DFT results

Compound; System; Functional; Remark; Result
second transition state in the aqueous cleavage of the Si-Si bond of SiH(OH)-SiH2 in the ring SiH(OH)(SiH2)4 (a cluster model of amorphous silicon) by OH⁻; "3 further explicit waters, etchant at 1 mol/L, direct path with no adduct; at this point: H transfer"; ωB97M-V/SMD//B3LYP-D4; -; "IAO partial charge of the central Si 1.23 e; IAO atomic charge on the departing Si atom -0.09 e"
w-aluminium nitride; Pb atom occupying an Al lattice site, direction-averaged, defect charge -1, carrier-phonon scattering not included; r²SCAN + T-matrix and Boltzmann transport; "this method missed its lab check on dopants that give free carriers; the defect's scattering is probably a little low"; "lattice thermal conductivity κ_L (300 K, 1e17 defects/cm³) 339 W/m-K; κ_L at 300 K with 1 × 10¹⁸ defects/cm³ 314 W/m-K; κ_L at 300 K with 1 × 10¹⁹ defects/cm³ 231 W/m-K; κ_ph (T = 300 K, N_def = 1 × 10²⁰ cm⁻³) 92.0 W/m-K; phononic thermal conductivity at 300 K with 1 × 10²¹ defects per cubic centimetre 20.9 W/m-K"
aqueous complexation reaction [Fe(H₂O)₆]³⁺ + C₅H₇O₂⁻ = [Fe(C₅H₇O₂)(H₂O)₄]²⁺ + 2 H₂O; ligand, in any protonation state: acetylacetonate; LC-ωPBE-D3(BJ)/SMD//B3LYP-D4 with no outer waters; "the same calculation in ωB97M-V/SMD missed its lab check; the method's mean absolute error on like measurements is 8.8 log units"; log10 of the association constant at 25 °C 27.8
the reaction SiCl(CH3)3* → Si(CH3)3* + Cl* on Ir(111); -; optB88-vdW//rev-vdW-DF2; not checked against measurements; reaction energy for separately adsorbed reactants and products -0.61 eV